DFT results

| compound | space group | case | functional | remark | result |
|---|---|---|---|---|---|
| α-cristobalite SiO2(101) slab with single (Q3) silanols at a coverage of 4.9 nm⁻² | - | O atom (in H3HfO3; bonded to H and Hf; accepting an H bond from O; one of 3 alike) of the adsorbed product of the step O-HfCl(OH)2* + H2O → O-Hf(OH)3* + HCl (earlier: HfCl4 binds at O-H and loses Cl as HCl, then H2O replaces the grafted group's Cl with OH, releasing HCl (twice)), coverage 0.61 per nm² | r2SCAN on r2SCAN+rVV10 geometries | the product may have lower forms | Bader charge of O (ground state) -1.31 e; Bader charge of O (with the core hole, counting its charge) -0.93 e; adsorbate's gain of Bader electrons with the core hole (which overstates the charge transfer) 0.16; range of the initial-state O 1s shifts over the like atoms (highest less lowest) 0.15 eV |
| gaseous VI | - | name: vanadium monoiodide | r2SCAN-D4//ωB97X-D3(BJ) | not checked against measurements; probably a little low, as the bonds to iodine come out too short | vertical electron affinity 0.92 eV |
| amorphous In-Ga oxide (In:Ga = 1:1) | - | O atom (bonded to 1 In and 2 Ga; to 1 In and 3 Ga without the defect; 1.81 Å from the defect) at interstitial H (charge -1; as a hydroxyl; nearest metals In at 2.4 Å, Ga at 2.5 Å, In at 2.5 Å, In at 2.7 Å and Ga at 3.0 Å) | HSE06 on r2SCAN geometries | such values missed their lab check; a learned potential made the glass; metals trap two of the electrons, and in HSE06 such forms are almost never as stable as charge +1; includes a lasting rearrangement of the glass | quadrupole coupling C_Q of ¹⁷O -5.88 MHz |
| Σ35 (513)[11-2] symmetric tilt grain boundary in rock-salt TiC | - | - | r2SCAN | not checked against measurements | grain boundary energy 2.348 J/m²; excess volume per area 0.24 Å |
| freestanding (10-10)-oriented α-Al2O3 (corundum structure, R-3c) film 6 cation layers thick | - | indexed on a 4.8 × 4.8 × 13.0 Å cell, bare | one-shot HSE06 on r2SCAN+rVV10 orbitals and geometries | not checked against measurements; the k-mesh can miss a band edge | electron affinity (from the bulk band edge, mean of both faces) 0.73 eV |
| aqueous oxidation of the Si-Si bond of SiH2(OH)-SiH2PH2 (a cluster model of phosphorus-doped silicon) by HO2⁻ | - | 3 further explicit waters, etchant at 1 mol/L, multistep oxidation | ωB97M-V/C-PCM//B3LYP-D4 | this method missed its lab check; the change with temperature is unreliable | log10 of the Eyring rate per bond in s⁻¹ (80 °C, 1 mol/L of etchant) 8.5 |
| ordered Ga0.125Al0.875N | Cm | cobalt replacing gallium, an ordered alloy, with the pure elements as reservoirs | HSE06 | a hybrid suits this metal reservoir poorly; not checked against measurements | formation energy with Fermi level in mid gap 1.51 eV; most stable charge with Fermi level in mid gap -1 e; formation energy with Fermi level at valence band top (charge +1) 1.58 eV; formation energy with Fermi level at valence band top (charge 0) 2.08 eV; formation energy with Fermi level at valence band top (charge -1) 4.12 eV |
| nitrided GeO2/Ge(001) | - | Ge atom (bonded to 4 O at 1.72 to 1.75 Å; 5.0 Å into the amorphous GeO2 from the interface) in a stack | HSE06 ΔSCF | atoms' shifts narrowly missed their lab check; one small model of the interface; includes this model's interface dipole | core-level Ge 2p binding-energy shift (relative to the mean line inside the Ge) 2.19 eV |